hexagonal CrGa2Ta6 [No. 189] | r²SCAN | permittivity at 633 nm (ε1) 2.1 | permittivity at 633 nm (ε2) 25